Simulation summary

1. Nb2CrRuN2 (#99): HSE06 (remark: doubtful: it includes the strain energy of another functional's geometry) ΔEf -0.61 eV atom⁻¹
2. (100) Cs2CuBrCl6 surface (#139), 11.2 Å thick: LDA ionisation energy 6.62 eV
3. TaNb4V2N7 (#187): HSE06 ΔEf -1.24 eV atom⁻¹
4. Ag3VTe4 (#215), arsenic at the tellurium position (As_{Te}), 1 in every 16 substituted: MS0 computed largest eigenvalue gap in the neighborhood of the Fermi level 0.704 eV, computed energy separation between the highest filled and lowest empty states 0.000 eV
5. Y6Cu18ZnGa11 (#155): r2SCAN unit-cell parameter a 9.080 Å, c-axis lattice parameter 23.62 Å
6. RbNaCdO2 (#15): r2SCAN volume 18.0 Å³/atom
7. ordered Mg3Ga0.5Al0.5 (#123), neutral vacant aluminum site (Vac_{Al}), 64-atom supercell: r2SCAN mean outward displacement of first-shell atoms from the defect site 0.051 Å, largest host-atom relaxation distance 0.067 Å
8. NiPtO3 (#148): HISS (remark: not the ground state) computed bandgap energy 4.20 eV